At the GFN1-xTB (tight binding) level, In4P3As in R3m (-2% biaxial strain in the (0001) plane) shows a volume per atom of 26.3 Å³ per atom.
At the PBE+D3(BJ) level, TaPtS4 in P2/m shows a volume per atom of 19.1 Å³ per atom.
At the revPBE level, GeHf5N8 in I-4 shows a volume per atom of 13.5 Å³ per atom.
At the MACE-MPA-0 (machine-learned potential) level, Nb3VC2 in P3m1 shows a volume per atom of 13.3 Å³ per atom.
According to DFT (PBE), In4GaPAs4 in I4mm (+0.75% biaxial strain in the (001) plane) has a volume per atom of 22.8 Å³ per atom.
At the PW91 level, antiperovskite Co4N shows a volume per atom of 10.3 Å³ per atom.
According to PBE+U, Eu5Zn2Ga7 in Cmcm has a volume per atom of 24.1 Å³ per atom.
According to PBE+U, SrEuSn3 in Pnna has a volume per atom of 34.8 Å³ per atom.